DFT results

According to DFT-r2SCAN, HfTa2Nb2W12Os2 (Cmmm) has a net magnetic moment of 0.00 μB/atom. According to r²SCAN+rVV10, ZrTe2 (P-3c1) has a density of 5.85 g/cm³, an energy above competing phases of 25 meV/atom, a cohesive energy of 4.69 eV/atom and a states at Fermi level of 0.20 per eV per atom. Measurements on ZrTe2 (P-3m1) find a density of 6.38 g/cm³ and a cohesive energy of 4.58 eV per atom (heats of formation). According to DFT-r2SCAN, Zr3Ga2Ge3Te (#59) has a volume of 19.5 Å³/atom. According to DFT-r2SCAN, Ta4Co2C (#227) has a volume of 14.0 Å³/atom. At the DFT-r2SCAN level, Al6Ge5 (R-3c) shows a formation energy of 0.04 eV/atom. According to DFT (LDA), PtHgTl (#189) has a formation energy of 0.00 eV/atom. According to DFT-r2SCAN, K2Si4O9 (#2) has a density of 2.18 g/cm³, an energy above competing phases of 22 meV/atom and a cohesive energy of 5.88 eV/atom. Experiment gives K2Si4O9 (phase not stated) a density of 2.335 g/cm³. According to r²SCAN, averaged at 300 K, over all directions, SiC (#220) has a mean hole mass of 0.71 mₑ. Experiment gives SiC (alpha, wurtzite, P63mc) a hole mass of 1 m_e (300 K). At the DFT-PBEsol level, TiTaIr3Pt3 (#166) shows a density of 19.63 g/cm³, an energy above competing phases of 49 meV/atom and a states at Fermi level of 0.49 per eV per atom. According to HSEsol, Mg12Cd5SnSe6S12 (#8) has a formation energy of -1.23 eV/atom. According to G0W0@r²SCAN (with r²SCAN's spin-orbit coupling added), Rb4In2SnTa2O12 (P-3m1) has a computed least direct gap by G0W0 with spin-orbit coupling of 5.09 eV and a computed excess of the least direct gap over the band gap by G0W0 with spin-orbit coupling of 0.00 eV. According to DFT-HSE06, TlNbF8 (#2) has a computed least direct gap of 4.56 eV and a computed band gap with spin-orbit coupling of 4.51 eV.